Computed values

ωB97X-D3(BJ) run on WCl4 + GeH3Cl abstraction channel of the gas-phase WCl5 + GeH3 reaction finished: Hirshfeld charge on the W in the first product = 0.48 e, Ge-Cl distance (new bond in the second product) = 2.15 Å, Ge-Cl Mayer bond order (new bond in the second product) = 1.01, Hirshfeld charge on the Ge in the second product = 0.33 e